Within DD-PBE0 on HSE06 geometries, F on O's site next to N on O's site in alpha-Al2O3 (R-3c) (charge +1, spin 1/2, about C1 symmetry, nucleus: Al with 5 O at 1.82 to 2.03 Å and 1 N at 2.10 Å, 2.1 Å from the atom with the most spin) is found to have a ²⁷Al quadrupolar coupling constant of 3.64 MHz and an atomic spin population (Voronoi partitioning) of 0.018 electrons.